formula; space group; case; functional; result; expt.
Li1 P2 Sb1 Se6; P21; -; at 0 K, r²SCAN+rVV10; "largest clamped electro-optic coefficient 8.38 pm/V; clamped n³r along the optimal direction 185.9 pm/V; maximum ratio of clamped n³r to the dielectric constant in the field direction 6.34 pm/V"; -
Ca1 Ga1 Mg1; P-62m; -; r²SCAN; "width of the hyperbolic energy window 0.11 eV; chroma 3; L* value 83; red–green coordinate a* 3; yellowness (b*) 0.00; smallest principal value of ħω_p 2.85 eV"; -
Zr3I2Br4; Cm; temperature: 300, doping: 20; r²SCAN; "transport effective mass of electrons for n = 10²⁰ cm⁻³ at 300 K 0.72 m₀; n-type Fermi surface complexity factor Nv*K* at 10²⁰ cm⁻³ and 300 K 4.5; best-axis power factor S²σ at optimal electron doping at 300 K for a relaxation time of 10 fs 21.2 μW/(cm K²); p-type conductivity mass at 300 K and a doping level of 10²⁰ cm⁻³ 0.67 m₀; complexity factor Nv*K* at a hole doping level of 10²⁰ cm⁻³ and T = 300 K 2.8; doping-optimized p-type power factor along the most favorable axis at 300 K for a 10 fs scattering time 14.3 μW/(cm K²)"; -
Rb3NbS4; I-43m; -; r²SCAN+D3; theoretical Kane energy at the minimum direct band gap 1.29 eV; -
Ca4 Ir1 N3; Amm2; -; r²SCAN+rVV10; ΔEf -0.8 eV atom⁻¹; -
C2 Ca1 N2 O2; R3c; -; HSE06; net magnetization 0.0 Bohr magnetons per atom; -
Li1 S1 Si6; R-3m; -; r²SCAN+rVV10; energy above the lowest-energy combination of other phases 39 meV atom⁻¹; -
IrZn; P-6m2; element: Zn; PBEsol, harmonic; "softest optical mode frequency at q = 0 in GGA-PBEsol (negative if unstable) 125 cm-1; GGA-PBEsol frequency of the top Gamma-point phonon excluding the LO shift 257 cm-1; PBEsol frequency of the softest cell-doubling mode (negative values denote imaginary modes) 69 cm-1; largest imaginary phonon frequency from PBEsol (shown as negative, 0 if none) 0 cm-1; PBEsol highest phonon frequency ω_max 257 cm-1; average phonon wavenumber in GGA-PBEsol 149 cm-1"; -
Ir1 Li3 Pd2; P-6m2; -; GGA-PBEsol; volume 13 Å^3/atom; -
CaPdGe3; I4mm; wavelength: 633, thickness: 10; GGA-PBEsol; "smallest principal value of ħω_p 4.20 eV; optical reflectance for 633 nm light 52 %; plasmonic quality factor −ε1/ε2 at 633 nm 0.00; L* value 78; red–green coordinate a* 1; yellowness (b*) -7"; -
zincochromite (ZnCr2O4); -; -; r²SCAN+U; "density 5.36 g/cc; energy above the lowest-energy combination of other phases -66 meV atom⁻¹"; density = 5.29 g/cm³
Rh1 Ti1; P4/mmm; -; r²SCAN; ΔEf -0.8 eV atom⁻¹; Rh1 Ti1 (phase not stated): formation enthalpy = -143 kJ/mol (calorimetry at 1400 K, high-temperature mixing calorimetry)